CuCdAlS3(0 1 0) surface (space group Cm), slab thickness = 3.8 Å | BEEF-vdW (remark: doubtful: it includes the strain energy of another functional's geometry) | surface energy: 0.39 J/m²
Ga4BAs3Sb2(11-20) surface (space group R3m), slab thickness = 4.0 Å | hybrid DFT (HSE06) (remark: doubtful: it includes the strain energy of another functional's geometry) | surface energy: 0.48 J/m²